Crystal, Space group, System, Theory, Result
barium metaantimonate, P-31m, "temperature: 300, mass of: Sb, mass: 180.9", "Boltzmann equation in r²SCAN, with Sb's mass set to 180.9", "r2SCAN Boltzmann-transport lattice thermal conductivity κ_lat at 300 K, averaged over x, y and z, with the mass of one element artificially changed 7.63 W/m-K; lattice thermal conductivity along the most conductive direction at 300 K (BTE, r2SCAN, atomic mass of one element changed) 9.48 W/m-K; lattice thermal conductivity along the least conductive direction at 300 K (BTE, r2SCAN, one element's atomic mass modified) 3.94 W/m-K; lattice thermal conductivity anisotropy κ_max/κ_min at 300 K with one element's mass changed (BTE, r2SCAN) 2.41; mean phonon thermal conductivity of the isotopically pure crystal at 300 K from the Boltzmann transport equation in r2SCAN, with the mass of one element altered 7.69 W/m-K; average phonon linewidth-to-frequency ratio at 300 K from the r2SCAN Boltzmann transport equation with the mass of one element modified 0.86 %"
AlSiSe3, R-3, (0001) surface, r²SCAN, γ_surf 0.0 J m-2
ordered Hf0.5Zr0.5CuGa, P-6m2, -, PBEsol, Allen–Dynes logarithmic average frequency 15.0 meV; product λ⟨ω²⟩ of EPC constant and mean square phonon frequency 62 meV²
PbMgAc, I4/mmm, -, PBEsol, rigidity modulus 28 GPa; E-modulus 69 GPa
half-Heusler PtScSb, -, -, r²SCAN+rVV10, rigidity modulus 62 GPa; E-modulus 159 GPa
ZrBa6O8, Fm-3m, (100) facet, r²SCAN, γ_surf 0.5 J m-2
Tm4S3, R-3m, -, r²SCAN, intrinsic resistivity at 300 K 62 μΩ-cm
Sc3S4, I4/mmm, -, isotropic Eliashberg theory in r²SCAN, "isotropic Eliashberg Tc (r2SCAN, SOC-corrected where applicable) 0.0 K"